Simulation summary

cubic CdTe(100) deposited on trigonal SrMg2Sb2(10-11) was studied in r2SCAN+rVV10 with HSE06 band edges, where its valence-band offset (film minus the substrate) equals -0.539 eV and its conduction-band offset (film minus the substrate) equals -0.542 eV.

monoclinic YTaO4(001) deposited on monoclinic Y2MoO6(100) was studied in r2SCAN+rVV10 with HSE06 band edges, where its valence-band offset (film minus the substrate) equals -1.31 eV and its conduction-band offset (film minus the substrate) equals 0.992 eV.

Within r2SCAN+rVV10 with HSE06 band edges, cubic ZnSe(110) deposited on tetragonal Ag2ZnSnS4(103), lattice match 3 is found to have a valence-band offset (film minus the substrate) of -0.177 eV and a conduction-band offset (film minus the substrate) of 0.840 eV.

Within r2SCAN+rVV10 with HSE06 band edges, hexagonal WS2(0001) deposited on hexagonal MoTe2(0001) is found to have a valence-band offset (film minus the substrate) of -0.0911 eV and a conduction-band offset (film minus the substrate) of 0.204 eV.

Within r2SCAN+rVV10 with HSE06 band edges, P63/m Si3N4(10-10) on P63/mmc K3As(0001) is found to have a valence-band offset (film minus the substrate) of -1.52 eV and a conduction-band offset (film minus the substrate) of 3.55 eV.

Within r2SCAN+rVV10 with HSE06 band edges, tetragonal SrMoO4(001) deposited on tetragonal WO3(001) is found to have a valence-band offset (film minus the substrate) of -0.224 eV and a conduction-band offset (film minus the substrate) of 3.29 eV.

cubic KF(100) deposited on orthorhombic MgSiN2(100) was studied in r2SCAN+rVV10 with HSE06 band edges, where its valence-band offset (film minus the substrate) equals -3.25 eV and its conduction-band offset (film minus the substrate) equals -0.442 eV.

Within r2SCAN+rVV10 with HSE06 band edges, cubic LiF(100) deposited on tetragonal SrTiN2(001) is found to have a valence-band offset (film minus the substrate) of -5.72 eV and a conduction-band offset (film minus the substrate) of 4.22 eV.

Within r2SCAN+rVV10 with HSE06 band edges, Pnma CaZrO3(010) on Pnnm FeP2(101) is found to have a valence-band offset (film minus the substrate) of -2.58 eV and a conduction-band offset (film minus the substrate) of 1.44 eV.

rhombohedral NaYS2(10-11) deposited on tetragonal Bi2O2Se(101) was studied in r2SCAN+rVV10 with HSE06 band edges, where its valence-band offset (film minus the substrate) equals -1.05 eV and its conduction-band offset (film minus the substrate) equals 1.19 eV.

Within r2SCAN+rVV10 with HSE06 band edges, hexagonal CdS(11-20) deposited on orthorhombic Ag2GeS3(100) is found to have a valence-band offset (film minus the substrate) of -0.0654 eV and a conduction-band offset (film minus the substrate) of 0.505 eV.

Within r2SCAN+rVV10 with HSE06 band edges, cubic GaP(110) deposited on cubic GaN(110) is found to have a valence-band offset (film minus the substrate) of 1.29 eV and a conduction-band offset (film minus the substrate) of 0.502 eV.

cubic Li2Se(110) deposited on tetragonal Bi2O2Se(103) was studied in r2SCAN+rVV10 with HSE06 band edges, where its valence-band offset (film minus the substrate) equals -0.330 eV and its conduction-band offset (film minus the substrate) equals 2.40 eV.

Experimentally, the interface of ZnS with GaP has a valence band offset of 0.83 eV (GaP's edge is the higher). cubic GaP(110) deposited on cubic ZnS(110) was studied in r2SCAN+rVV10 with HSE06 band edges, where its valence-band offset (film minus the substrate) equals 1.13 eV and its conduction-band offset (film minus the substrate) equals -0.0648 eV.

Within r2SCAN+rVV10 with HSE06 band edges, P4/nmm PbBrF(001) on P4/nmm LaOBr(001) is found to have a valence-band offset (film minus the substrate) of 0.0579 eV and a conduction-band offset (film minus the substrate) of -1.71 eV.

Within r2SCAN+rVV10 with HSE06 band edges, hexagonal PbI2(0001) [4H polytype] deposited on rhombohedral Ba3Nb2O8(0001) is found to have a valence-band offset (film minus the substrate) of -0.804 eV and a conduction-band offset (film minus the substrate) of -4.80 eV.